With PBEsol on HSE06 geometries, we obtain for a gallium-on-nitrogen antisite in GaN (charge +1, spin 3/2, about C3v symmetry, nucleus: N with 4 Ga at 1.92 to 1.96 Å, 3.26 Å from the atom with the most spin, mean of 9 alike) an isotropic part of the nitrogen-14 hyperfine tensor of 4.96 MHz, a ¹⁴N anisotropic hyperfine constant b (A∥ = a + 2b) of 1.28 MHz, a ¹⁴N nuclear quadrupole coupling constant of 0.43 MHz and a Voronoi spin population of the atom of 0.076 electrons.
With r²SCAN on HSE06 geometries, we obtain for a boron–nitrogen divacancy in hexagonal BN (at the measured lattice, charge -1, spin 1/2, about C2v symmetry, nucleus: N with 3 B at 1.44 to 1.50 Å, 2.48 Å from the atom with the most spin, mean of 2 alike) (remark: in a test radical the isotropic part was over 25% off the all-electron value) an isotropic part of the nitrogen-14 hyperfine tensor of 9.83 MHz and a ¹⁴N anisotropic hyperfine constant b (A∥ = a + 2b) of 1.38 MHz.
With DD-PBE0 on HSE06 geometries, we obtain for a carbon-for-nitrogen substitution adjacent to a germanium-for-silicon substitution in beta-Si3N4 (charge 0, spin 1/2, on the N site with 3 Si at a mean 1.73 Å, about Cs symmetry, nucleus: N with 3 Si at 1.73 Å, 2.85 Å from the atom with the most spin, mean of 2 alike) an isotropic part of the nitrogen-14 hyperfine tensor of 2.58 MHz, a ¹⁴N anisotropic hyperfine constant b (A∥ = a + 2b) of 0.95 MHz, a ¹⁴N nuclear quadrupole coupling constant of -2.28 MHz and a Voronoi spin population of the atom of 0.014 electrons.
Calculations on hydrogen at an interstitial site adjacent to the nitrogen self-interstitial in AlN (charge +1, spin 1/2, about C1 symmetry, nucleus: N with 1 H at 1.03 Å, 1 N at 1.34 Å and 2 Al at 1.90 to 1.93 Å, part of the defect, 1.34 Å from the atom with the most spin) with DD-PBE0 on HSE06 geometries yield an isotropic part of the nitrogen-14 hyperfine tensor of 2.25 MHz, a ¹⁴N anisotropic hyperfine constant b (A∥ = a + 2b) of 11.6 MHz, a ¹⁴N nuclear quadrupole coupling constant of 3.44 MHz and a Voronoi spin population of the atom of 0.171 electrons.
Calculations on a vacancy of Si next to interstitial H in Si2N2O in Cmc21 (charge -2, spin 1/2, about C1 symmetry, nucleus: N with 3 Si at 1.72 to 1.75 Å, 2.65 Å from the atom with the most spin) with r²SCAN on HSE06 geometries (remark: in a test radical the isotropic part was over 25% off the all-electron value) yield an isotropic part of the nitrogen-14 hyperfine tensor of 10.7 MHz and a ¹⁴N anisotropic hyperfine constant b (A∥ = a + 2b) of 4.99 MHz.